In-P bond breaking by H2O in the water-solvated In(OH)2(H2O)-PH2 cluster model of InP, no further explicit waters, etchant at 1 mol/L, hydrolysis; PBE0-D3(BJ)/SMD//B3LYP-D4 (remark: this method missed its lab check; the change with temperature is unreliable; a lower path may exist; the metal has fewer neighbors than in many solids, so may react far more easily than its film; the metal may hold too few waters; ωB97M-V's barriers on metals are below measured ones); log10 of the per-bond transition state theory rate in s⁻¹ at 80 °C in pure H2O -6.5; log10 of the per-bond transition state theory rate in s⁻¹ at 160 °C in pure H2O -3.8